Q: What does r2SCAN give for tetragonal ZnAl₂GeN₄ (space group I4̄2m)?
A: The elastic constant (C11) is 293 GPa, the elastic constant (C12) is 151 GPa, the elastic constant (C13) is 157 GPa, the elastic constant (C33) is 284 GPa, the elastic constant (C44) is 169 GPa and the elastic constant (C66) is 168 GPa.